First-principles data

Zr6CoBi2 (P-62m)
functional: the RPA on formation and cohesion (on r2SCAN's orbitals)
RPA atomization energy per atom: 5.43 eV per atom

AlTi4N3 (P63/mmc)
functional: the RPA on formation and cohesion (on r2SCAN's orbitals)
RPA atomization energy per atom: 5.99 eV per atom